{"formula": "GaN–a-P0.5Si0.5O1.64N0.41 interface", "xc": "dielectric-dependent PBE0", "remark": "a learned potential made the glass", "calculated energy gap of the insulator [eV]": 7.92}
{"formula": "cubic YZn(110) deposited on fcc Au(110), fit 2", "xc": "r²SCAN+rVV10", "ideal work of separation (W_sep) [J/m^2]": 3.21, "shortest nearest-neighbour distance across the interface [Å]": 2.66, "contact potential difference Φ(film) − Φ(substrate) [eV]": -1.26}
{"formula": "I41/amd ScPO4(100) on Fd-3m Si(111)", "xc": "r²SCAN+rVV10", "shortest nearest-neighbour distance across the interface [Å]": 1.83}
{"formula": "AlGeTe3", "sg": "P-31m", "xc": "HSE", "calculated electronic band gap [eV]": 1.66}
{"formula": "bcc Mo(110) deposited on L21 Co2FeAl(110)", "xc": "r²SCAN+rVV10", "ideal work of separation (W_sep) [J/m^2]": 4.99, "shortest nearest-neighbour distance across the interface [Å]": 2.49, "contact potential difference Φ(film) − Φ(substrate) [eV]": -0.339}
{"formula": "cubic CoAl(111) deposited on rhombohedral Al2O3(0001)", "xc": "r²SCAN+rVV10", "remark": "this method failed a lab check: work of separation", "ideal work of separation (W_sep) [J/m^2]": 1.78}
{"formula": "fcc Cu(111) deposited on β-PbF2(111)", "xc": "r²SCAN+rVV10", "shortest nearest-neighbour distance across the interface [Å]": 2.22, "dipole potential step across the interface [eV]": 0.924}
{"formula": "Heusler ScAu2In", "xc": "r²SCAN", "mass density [g cm⁻³]": 12.02, "formation energy ΔEcp relative to the most competing phases [meV per atom]": 17, "atomisation energy per atom [eV atom⁻¹]": 4.00, "density of states at the Fermi energy [per eV per atom]": 0.43}
{"formula": "P63/mmc NiSb(0001) on I41/amd ScVO4(101)", "xc": "r²SCAN+rVV10", "remark": "this method failed a lab check: work of separation", "ideal work of separation (W_sep) [J/m^2]": 1.46}
{"formula": "Pnnm CrB4(001) on I4/mcm Co2B(211)", "xc": "r²SCAN+rVV10", "ideal work of separation (W_sep) [J/m^2]": 4.57, "shortest nearest-neighbour distance across the interface [Å]": 1.76, "contact potential difference Φ(film) − Φ(substrate) [eV]": -0.306}
{"formula": "Ta on Si(100)", "xc": "r²SCAN", "interface energy E_int [J/m^2]": -0.196}
{"formula": "hexagonal Zr3Al3C5(0001) deposited on α-MoGe2(100)", "xc": "r²SCAN+rVV10", "ideal work of separation (W_sep) [J/m^2]": 2.49, "shortest nearest-neighbour distance across the interface [Å]": 2.44, "contact potential difference Φ(film) − Φ(substrate) [eV]": -2.13}